Simulation summary

According to DFT (PBEsol), Ba4LiO12Ta3 [Im-3m] has an incompressibility of 138 GPa.

According to DFT (PBEsol), Be2CdMgSe4 [P3m1] has an incompressibility of 59 GPa.